First-principles data

PBEsol on rescaled r2SCAN geometries predicts that a free-standing 0.61 nm diameter [001] nanowire of PdSi (space group Pnma) (12 atoms per repeat, as Pd6Si6) (remark: not checked against measurements) has an E − E_bulk per atom at 0 K of 1.085 eV per atom and an excess energy normalized by the nominal surface area at 0 K of 1.80 J/m².